hexagonal CdSe(10-10) with a Bi4Se3(0001) overlayer | r2SCAN+rVV10 (remark: this method failed a lab check: work of separation) | ideal work of separation: 0.436 J/m²
trigonal La2O3(01-11) with a Cu2ZnSiS4(010) overlayer | r2SCAN+rVV10 | ideal work of separation: 0.611 J/m² | minimum distance across the interface d_min: 1.89 Å | interfacial dipole shift: 1.13 eV
hexagonal NbN(10-11) with a Sn(110) overlayer, coincidence cell 4 | r2SCAN+rVV10 | ideal work of separation: 2.63 J/m² | minimum distance across the interface d_min: 2.91 Å | contact potential difference Φ(Sn) − Φ(NbN): 0.940 eV
In(101) on KBr(001) (rock salt structure) | r2SCAN+rVV10 | interface spacing: 3.59 Å
PbPd gate on a-Al2O3 | r2SCAN (remark: a learned potential made the glass; this method failed a lab check: effective work function on HfO₂) | effective work function: 4.12 eV
Bi in Al at 750 K | r2SCAN | free energy of solute segregation to grain boundaries: -1.05 eV | E_seg at the most stable site: -1.46 eV | change in crystal volume due to one solute atom: 19.3 Å³
Ge(110) with a MgPd(110) overlayer | r2SCAN+rVV10 (remark: this method failed a lab check: work of separation) | ideal work of separation: 2.18 J/m²
Hf3Si2(100) with a La10Si8O3(10-10) overlayer | r2SCAN+rVV10 | ideal work of separation: 2.40 J/m² | minimum distance across the interface d_min: 2.36 Å | contact potential difference Φ(La10Si8O3) − Φ(Hf3Si2): -0.451 eV
Si2N2O(110) with a Sn2S3(001) overlayer | r2SCAN+rVV10 | ideal work of separation: 0.675 J/m² | minimum distance across the interface d_min: 2.12 Å | interfacial dipole shift: -0.410 eV
F-43m ErAuSn(110) on Fd-3m Ge(110) | r2SCAN+rVV10 with HSE06 band edges (remark: 4f levels left out) | valence band offset (ErAuSn relative to Ge): -0.178 eV | conduction band offset (ErAuSn relative to Ge): -0.822 eV
SnS(100) with a Ni3Sn4(20-1) overlayer | r2SCAN+rVV10 | minimum distance across the interface d_min: 2.59 Å | interfacial dipole shift: 0.141 eV
MoxW1−xTe2 (x = 0.25)/PtTe2 bilayer | r2SCAN+rVV10 with HSE06 band edges (remark: this method failed a lab check: barrier for holes) | valence band offset (PtTe2 relative to Mo0.25W0.75Te2): 0.350 eV
In0.1875Al0.25Ga0.5625As/In0.125Al0.1875Ga0.6875As heterostructure, (001) orientation, at the in-plane lattice constant of AlP0.6875Sb0.3125 | HSE06 with spin–orbit coupling | conduction band offset (In0.125Al0.1875Ga0.6875As relative to In0.1875Al0.25Ga0.5625As): -0.0279 eV | valence band offset (In0.1875Al0.25Ga0.5625As relative to In0.125Al0.1875Ga0.6875As): -0.0210 eV | theoretical band gap E_g of In0.1875Al0.25Ga0.5625As: 1.41 eV | theoretical band gap E_g of In0.125Al0.1875Ga0.6875As: 1.36 eV
BaMg5Zn2 (Immm), (103) surface | r2SCAN | work function: 3.35 eV
RbLaSe2(10-14) with a ScPdSb(110) overlayer | r2SCAN+rVV10 | ideal work of separation: 0.795 J/m² | minimum distance across the interface d_min: 2.68 Å | interfacial dipole shift: 1.03 eV
scandium aluminate perovskite (Pnma) | r2SCAN | bulk modulus B: 229 GPa [lab value: bulk modulus = 218 GPa (GdFeO3-type perovskite, isothermal, from high-pressure compression)]
Cu3TaTe4(100) on top of BaSnO3(110), coincidence cell 3 | r2SCAN+rVV10 with HSE06 band edges | valence band offset (Cu3TaTe4 relative to BaSnO3): 2.71 eV | conduction band offset (Cu3TaTe4 relative to BaSnO3): 1.76 eV
AlGa on amorphous Al2O3 | r2SCAN (remark: a learned potential made the glass; this method failed a lab check: effective work function on HfO₂) | effective work function: 3.77 eV
MoCoP2 (P63/mmc) | r2SCAN | bulk modulus B: 220 GPa
Gd–SiGe(001) interface | r2SCAN | interfacial energy: -2.63 J/m²
WSe2/WS2 bilayer | r2SCAN+rVV10 with HSE06 band edges (remark: this method failed a lab check: barrier for holes) | valence band offset (WS2 relative to WSe2): -0.601 eV
P-4m2 AlGaAs2(100) [zincblende (110)] on I-42m Cu2CdSnTe4(101) | r2SCAN+rVV10 with HSE06 band edges | valence band offset (AlGaAs2 relative to Cu2CdSnTe4): -0.315 eV | conduction band offset (AlGaAs2 relative to Cu2CdSnTe4): 0.923 eV
GaS/WSe2 bilayer | r2SCAN+rVV10 with HSE06 band edges | conduction band offset (GaS relative to WSe2): -0.00186 eV
NbAu2(11-20) with a Li(110) overlayer, coincidence cell 2 | r2SCAN+rVV10 | ideal work of separation: 2.62 J/m² | minimum distance across the interface d_min: 2.56 Å | contact potential difference Φ(Li) − Φ(NbAu2): -1.80 eV